formula, space group, system, functional, remark, result
AgCu2SbS4, I-42m, -, r2SCAN meta-GGA, -, nearest neighbours (Cu–S) 2.30 Å; nearest neighbours (Sb–S) 2.41 Å; nearest neighbours (Ag–S) 2.54 Å
GaP, -, Va_Ga, HSE06 hybrid DFT, v_Ga can rearrange into a lower defect; another spin is within 0.1 eV, net spin moment (charge 0) 3 μB
ZrNi4Sn, F-43m, "neutral Zr vacancy, Zr-rich", r2SCAN meta-GGA, -, formation energy 1.85 eV
La3AgSnS7, P63, "(10-10) surface, ending in half a plane of Ag over 2 S, from the bulk band edges", HSE06 hybrid DFT, -, electron affinity 2.56 eV
GaMo4S8, R3m, "neutral S vacancy, site 3a at 0 0 0.14, S-rich", r2SCAN meta-GGA, -, formation energy 3.37 eV
La2SiO5, P2_1/c, Va_Si, r²SCAN with HSE06 band edges, further charges may be stable, transition level above valence band (-2/-3) 2.66 eV; transition level below conduction band (-2/-3) 3.57 eV; transition level above valence band (-3/-4) 2.67 eV; transition level below conduction band (-3/-4) 3.56 eV
Ca2SnO4, Pbam, "N on O's site, site 4g at 0.23 0.05 0", r²SCAN with HSE06 band edges, -, transition level above valence band (+3/+2) 0.85 eV; transition level below conduction band (+3/+2) 3.64 eV; transition level above valence band (0/-1) 2.53 eV; transition level below conduction band (0/-1) 1.97 eV
B2 FeRh, Pm-3m, "(100) surface, ending in half a plane of Fe over Rh", r2SCAN meta-GGA, -, outer atoms move out from slab middle (Fe) -0.13 Å